Simulation summary

r2SCAN+rVV10 gives MeSH adsorbed on bare NiSi(010), in the setting Pnma, whose b is the shortest axis (coverage 0.89 per nm², reacted: split into CH3S (on Si) and H (on Si), 1 S-H bond opened) (remark: not checked against measurements; the thin slab distorts; the surface is metastable, as it has a lower form; other products may be lower) a reactive adsorption energy from the gas (negative if exothermic) of -2.26 eV.
transition-state theory on rev-vdW-DF2//r2SCAN+rVV10 gives the reaction Hf(NMe2)4 → C8H23HfN4* + H* (by C-H scission; Hf(NMe2)4 = tetrakis(dimethylamido)hafnium) at a full inhibitor layer of (dimethylamino)dimethyl(octyl)silane (bound by SiMe2(nOct)(NMe2) → SiC12H28N* + ½ H2; 1.3 per nm²) on bare Cu(111) (1.48 nm² cell, gas at 10 Pa) (remark: not checked against measurements; an unconfirmed saddle; assumes that the H is carried off; the inhibitors move aside, over an unknown barrier; with estimated vibrations) a log10 of the net rate per site in s⁻¹, ignoring competing reactions (150 °C) of -15.6, a log10 of the net rate per site in s⁻¹, ignoring competing reactions (250 °C) of -13.6 and a log10 of the net rate per site in s⁻¹, ignoring competing reactions (350 °C) of -12.2.
r2SCAN meta-GGA predicts that a freestanding nanowire (growth direction [100], diameter 0.48 nm) of RhAl (rhodium aluminide) (space group Pm-3m) (4 atoms per unit cell, composition Al2Rh2) (remark: magnetic here, unlike the bulk, perhaps spuriously) has a mean change in bond length on relaxing from the ideal cut of -4.1 % and a largest distance between nuclei across the wire of 2.9 Å.
ωB97X-D3(BJ) gives the abstraction reaction ScCl3 + CH3 → ScCl2 + CH3Cl in the gas phase an activation entropy at 298 K and 1 bar (from separated reactants, doublet path) of -119.3 J/(mol K) and a zero-point contribution to the activation enthalpy (from separated reactants, doublet path) of 12.5 kJ/mol.